DFT results

crystal  symmetry  theory  magnetization M [μB per atom]
Hg₃FeF₆  R32, no. 155  r2SCAN+U  0.0